optB88-vdW gives ordered TiCuIn0.5Ga0.5 (P-6m2, #187) a density of electronic states g(E) within roughly 0.2 eV on either side of the Fermi level of 0.941 states/eV per atom.
GGA-PBEsol gives KBaSc2O6 (P4/mmm, #123) (remark: without LO-TO splitting) a highest optical phonon frequency at Γ of 569 cm^-1.
GGA-PBEsol predicts that Cd2Mg3ZnS2Se4 (P1, #1) has a K_0 of 55 GPa.
GGA-PBEsol gives CuInSn (P4_2/mmc, #131) a K_0 of 73 GPa.